{"formula": "C8H12O2", "sg": "P21", "xc": "r²SCAN+rVV10", "m*_h,b [m_0]": 1.8}